We ran r2SCAN-D4//ωB97X-D3(BJ) on dissociative ionization of gas-phase CHF3 by electron impact to give CHF2⁺ + F + 2e⁻ and found that its 0 K thermochemical threshold energy is 14.10 eV.

When N2H4(ads) → 2 NH2(ads) on Rh(111) with 4.0 preadsorbed Cl atoms per nm² (A = 1.01 nm²) is calculated with rev-vdW-DF2 (remark: this method missed its lab check on clean surfaces' barriers), the E_TS − E_IS, with the adsorbed reactant as initial state is 0.48 eV, the E_TS − E(separately adsorbed products) is 1.51 eV and the transition-state destabilization relative to the clean surface, both energies referenced to the gas (positive = less stable) is 0.02 eV.

When the gas-phase dissociation Al(CF3)2⁺ (rearranged) → Al(CF3)⁺ + CF3 is calculated with ωB97M-V//ωB97X-D3(BJ) (remark: not checked against measurements), the dissociation energy at 0 K is 5.17 eV.

When the reaction Ru(dmbd)(CO)3 → C9H9O3Ru* + H* (by C-H scission; Ru(dmbd)(CO)3 = tricarbonyl(2,3-dimethylbutadiene)ruthenium) at a full inhibitor layer of butanethiol (bound by BuSH → C4H9S* + ½ H2; 5.7 per nm²), less one molecule per cell, on clean ruthenium (0001) surface (10 Pa gas pressure, 1.57 nm² cell) is calculated with transition-state theory on r2SCAN+rVV10 (remark: not checked against measurements; a higher saddle may lie on the way; with estimated vibrations), the log10 of the pre-exponential factor for the reaction from the adsorbed state in s⁻¹ at 250 °C is 11.7.

When the gas-phase ion-pair formation e⁻ + Nb(NMe2)4 → Nb(NMe2)3⁺ + NMe2⁻ + e⁻ is calculated with ωB97M-V//ωB97X-D3(BJ) (remark: not checked against measurements), the 0 K thermochemical threshold energy is 8.22 eV.

When the reaction Al* + 3 F* + HNMe2(g) → Al vacancy + AlF2(NMe2)(g) + HF(g) at a top Al atom (originally bonded to 3 F and 3 O) on fluorinated α-phase Al2O3(0001) with 10.2 F per square nanometre (1.37 nm² supercell with the surface rebuilt) is calculated with rev-vdW-DF2//r2SCAN+rVV10 (remark: r2SCAN+rVV10 missed its lab check on which materials etch; the starting site has a lower form; the surface has many rebuilt forms, and lower ones may exist), the overall reaction energy per atom removed is 4.87 eV.

When dissociative ionization of gas-phase PbOCl by electron impact to give PbO⁺ + Cl + 2e⁻ is calculated with r2SCAN-D4//ωB97X-D3(BJ) (remark: not checked against measurements), the 0 K thermochemical threshold energy is 11.21 eV.

We ran DFT (r2SCAN) on Zn at the Σ3 (111)[1-10] STGB in bcc Mo (replacing Mo, 1.45 solute atoms per nm²) and found that its shortest zinc-molybdenum distance is 2.46 Å, its Bader charge q_B of the Zn impurity is -0.47 e and its Δδ_n (normal expansion, relative to clean GB) is -0.07 Å.

When Ir (No. 225) (under (111)[1-10] shear, all other stress components relaxed) is calculated with DFT (PBEsol), the τ_true(γ = 1.4%) is 3.03 GPa, the τ_true(γ = 3.5%) is 7.52 GPa, the τ_true(γ = 7%) is 14.4 GPa and the τ_true(γ = 10.5%) is 20.0 GPa.

When Se incorporated on the O sublattice (Se(O)) in B-Ta2O5 (site 8f (2 Ta, ⟨d⟩ = 1.92 Å), chemical potentials of the pure elements) is calculated with hybrid DFT (HSE06) (remark: an unsure finite-size correction; not checked against measurements), the ΔE_f(q = +6) with the Fermi energy at the VBM is -9.18 eV.

We ran r2SCAN+rVV10 on rescaled rev-vdW-DF2 geometries on Sb substituting for one Cu atom at a depth of 3.6 Å in Cu(100) (remark: the same calculation in rev-vdW-DF2 missed its lab check on pure metals) and found that its reaction energy of Sb-for-Cu substitution by SbH3 gas, with 3/2 H2(g) and solid Cu as by-products is -0.68 eV and its impurity segregation energy, E(this site) − E(same site type 5.4 Å deep) is 0.05 eV.

When the reaction SiOH* → OH* + Si* on W(110) is calculated with harmonic transition-state theory on rev-vdW-DF2 (remark: this method missed its lab check on barriers), the decadic logarithm of the forward rate coefficient in s⁻¹ at 200 °C is 3.9, the decadic logarithm of the forward rate coefficient in s⁻¹ at 300 °C is 5.3, the decadic logarithm of the forward rate coefficient in s⁻¹ at 400 °C is 6.4 and the common logarithm of the rate constant of the back reaction in s⁻¹ per site, at 300 °C and unit coverages is 4.7.